DFT results

Task: estimate the HSE06 result for NaCu2VSe4 (No. 111).
Answer: calculated least direct gap 1.87 eV

Q: What does PBE give for KTiO(BO3) (No. 143)?
A: The calculated least direct gap is 3.58 eV.